{"formula": "cubic rubidium closo-dodecaborate(111) slab", "sg": "Fm-3, #202", "case": "outermost layer 3 H, subsurface Rb, from the bulk band edges", "xc": "HSE06", "ionization potential [eV]": 7.48}
{"formula": "corundum (aluminum(III) oxide)", "case": "H at an interstitial site neighboring a Hf dopant on an Al site", "xc": "HSE06", "remark": "some electrons of Hf_Al(-2) may be the host's own", "binding energy (positive if they attract) (Fermi level at the conduction band's bottom) [eV]": 0.74}
{"formula": "rhombohedral ZnAlSbTe", "sg": "R3m, #160", "case": "Al on the Zn site, at the chemical potential limit most favorable to the defect", "xc": "r²SCAN+rVV10 with HSE06 band edges", "formation energy with Fermi level at valence band top (charge +1) [eV]": -0.53, "formation energy with Fermi level at valence band top (charge -1) [eV]": 3.01}
{"formula": "C-type yttrium sesquioxide", "case": "yttrium–oxygen divacancy", "xc": "r²SCAN", "remark": "the host may rearrange around v_O–v_Y(+2)", "binding energy (positive if they attract) (v_O(+2) + v_Y(0) → v_O–v_Y(+2)) [eV]": 1.60}
{"formula": "orthorhombic Bi2O2(SeO4)", "sg": "Ccce, #68", "case": "Mg dopant on a Bi site, in equilibrium with the host's decomposition products", "xc": "r²SCAN with HSE06 band edges", "formation energy with Fermi level in mid gap [eV]": 1.28}
{"formula": "CaGa4", "sg": "I4/mmm", "case": "(001) surface, ending in Ga over 2 Ga", "xc": "r²SCAN", "work function [eV]": 4.07}
{"formula": "MgBeO2", "sg": "Pna21", "case": "Tb on Mg's site, in the growth that favours it most", "xc": "r²SCAN with HSE06 band edges", "remark": "further charges may be stable", "formation energy with Fermi level at valence band top (charge +1) [eV]": -3.26, "formation energy with Fermi level at valence band top (charge 0) [eV]": 2.66}
{"formula": "Tutton salt Rb2Ni(SeO4)2·6H2O(10-2) slab", "case": "outermost layer half a plane of H, subsurface half a plane of H and H", "xc": "r²SCAN+U", "outer atoms move out from slab middle (H) [Å]": -0.98}
{"formula": "monoclinic ordered Hf0.5Zr0.5O2", "sg": "Pc, #7", "case": "vacancy on the O sublattice neighboring a F dopant on an O site, compositionally ordered alloy", "xc": "r²SCAN", "metastable transition level above valence band (0/-1) [eV]": 4.30, "metastable transition level above valence band (-1/-2) [eV]": 4.28, "metastable transition level above valence band (-2/-3) [eV]": 4.29}
{"formula": "hexagonal ordered Hf0.5Zr0.5AuGa(0001) slab", "sg": "P-6m2, #187", "case": "outermost layer half a plane of Zr, subsurface Ga", "xc": "r²SCAN", "tensile surface stress averaged over directions [N/m]": -1.0}
{"formula": "CuAlxSc1−xO2 (x = 0.367)", "sg": "R-3m, #166", "case": "substitutionally disordered alloy", "xc": "r²SCAN", "volume [Å³/atom]": 11.6}
{"formula": "trigonal LiInMo3O8", "sg": "P3m1, #156", "case": "In on the Li site", "xc": "HSE06", "remark": "further charges may be stable", "transition level above valence band (+2/+1) [eV]": 1.86, "transition level below conduction band (+2/+1) [eV]": 0.82}